Simulation summary

compound  system  method  remark  result
TiN(111), with a full layer of O in the places of the next N, and H on one O in three  reaction O-H* + Ru(cymene)(chd) → O-Ru(chd)(cymene·H)* (Ru(cymene)(chd) = (1,3-cyclohexadiene)(p-cymene)ruthenium), 0.93 nm² cell  optB88-vdW//r²SCAN+rVV10  r2SCAN+rVV10 missed its lab check on barriers; from a constrained structure, not a true saddle  ΔETS (vs. separated reactants) -0.33 eV
chlorinated m-HfO2(-111) (2.3 terminal Cl/nm², 6.9 bridging Cl/nm²)  bis(ethylbenzene)molybdenum adsorbed, 10 Pa gas pressure, 1.31 nm² cell  transition-state theory on rev-vdW-DF2//r²SCAN+rVV10  not checked against measurements; an electron probably moves on adsorption; includes the strain of a crowded layer  log₁₀ of the equilibrium fractional surface coverage of the undissociated molecule at 250 °C, reactions excluded -6.4
clean (110) surface of tungsten  reaction Hf(NMe2)4 → Hf(NMe2)3* + NMe2* (Hf(NMe2)4 = tetrakis(dimethylamido)hafnium) at a full inhibitor layer of acetone (bound by acetone → C3H5O* + ½ H2; 4.7 per nm²), less one molecule per cell,, surface cell area 1.48 nm²  r²SCAN+rVV10  not checked against measurements  ΔE_rxn (separated reactants → adsorbed products) -0.47 eV
bare Ru(0001)  reaction C8H17S* → C8H17* + S* at a full inhibitor layer of 1-octanethiol (bound by OctSH → C8H17S* + ½ H2; 5.7 per nm²), 1.57 nm² cell  transition-state theory on rev-vdW-DF2//r²SCAN+rVV10  r2SCAN+rVV10 missed its lab check on layers' densities and losses; the loss may only thin the layer; the product can fall back, so it assumes a further step that takes 1 s; the products may lie far above their lowest places; with estimated vibrations  common logarithm of the net per-site reaction rate in s⁻¹ at 150 °C, competition from other reactions ignored -4.3; common logarithm of the net per-site reaction rate in s⁻¹ at 250 °C, competition from other reactions ignored -3.5; common logarithm of the net per-site reaction rate in s⁻¹ at 350 °C, competition from other reactions ignored -3.0; common logarithm of the net per-site reaction rate in s⁻¹ at 450 °C, competition from other reactions ignored -2.6
model SiOCH: methylated a-SiO2, 2.8 Si-CH3 nm⁻², 1.4 OH nm⁻²  N2H4 adsorbed on a full inhibitor layer of acetic acid (bound by AcOH + OH* → C2H3O2* + H2O; 0.7 per nm²), surface cell area 1.45 nm²  transition-state theory on HSE06-D3(BJ)//r²SCAN+rVV10  r2SCAN+rVV10 missed its lab check on layers' densities and losses; one patch of a glass that a learned potential made; the slab may have a lower form  log10(k_des/s⁻¹) for molecular desorption at 150 °C 12.6
clean (111) surface of copper  reaction Hf(NMe2)4 → C8H23HfN4* + H* (by C-H scission; Hf(NMe2)4 = tetrakis(dimethylamido)hafnium) at a full inhibitor layer of butyltrihydroxysilane (bound by Si(nBu)(OH)3 → SiC4H11O3* + ½ H2; 5.4 per nm²), surface cell area 1.48 nm²  rev-vdW-DF2//r²SCAN+rVV10  not checked against measurements; a surface atom is drawn up, over an unknown barrier; from a constrained structure, not a true saddle; the reference layer relaxed to a lower form  ΔETS (vs. separated reactants) 2.70 eV; ΔE‡ (from the adsorbed state) 3.16 eV